Simulation summary

Within TASK, near-interface C_O plus F in an a-SiO2/a-InGaZnO4 stack (1.7 Å into the a-InGaZnO4 from interface 1) (remark: one site in one model; a metastable level in HSE06; the glass itself may hold the carrier; the passivant doesn't stay bonded at the defect; includes a wider rearrangement of the stack; the same calculation in HSE06 missed its lab check) is found to have a 0/-1 trap level above the valence band edge of amorphous InGaZnO4 of 1.98 eV.
an O vacancy with added N near the interface of amorphous Al2O3 on amorphous InGaZnO4 (1.5 Å into the amorphous InGaZnO4 from interface 1) was studied in r2SCAN meta-GGA (remark: one site in one model; the glass itself may hold the carrier; the defect moves or rebonds away from this site; the same calculation in HSE06 missed its lab check), where its +4/+1 trap level above the valence band edge of amorphous InGaZnO4 equals 1.01 eV.